Simulation summary

Crystal, Symmetry, System, Method, Remark, Hafnium-177 hyperfine interaction tensor eigenvalue closest to zero [MHz], Intermediate-magnitude principal value of the ¹⁷⁷Hf hyperfine tensor [MHz], ¹⁷⁷Hf principal hyperfine coupling constant (largest in magnitude) [MHz]
monoclinic hafnia, No. 14, "Zr–Zr defect pair (Zr_Hf–Zr_Hf), charge -1, spin 1/2, about C1 symmetry, nucleus: Hf with 7 O at 2.03 to 2.25 Å, 3.35 Å from the atom with the most spin", HSE06, hardly checked against measurements for such a metal; the isotropic part lacks core polarization, -4.80, -6.88, -7.59